1. gas-phase reaction MoH2Cp2 + SiH3OH → MoH(OSiH3)Cp2 + H2, second reactant: a molecular model of a lone silanol, in its smallest model; surface modeled: silica: r2SCAN-D4//ωB97X-D3(BJ) (remark: not checked against measurements) ΔH‡(298 K) relative to separated reactants on the singlet surface 165.5 kJ mol⁻¹